Calculated properties

1. CuSiO$_{3}$ (Pnma): r2SCAN+U rigidity modulus 40 GPa, modulus of elasticity in tension 95 GPa
2. 1T-VS$_{2}$: r2SCAN+D4 rigidity modulus 30 GPa, modulus of elasticity in tension 72 GPa
3. Zr$_{3}$SiO$_{8}$ (I$\bar{4}$2m): r2SCAN meta-GGA rigidity modulus 40 GPa, modulus of elasticity in tension 114 GPa
4. chalcopyrite CuBSe$_{2}$: r2SCAN meta-GGA rigidity modulus 54 GPa, modulus of elasticity in tension 137 GPa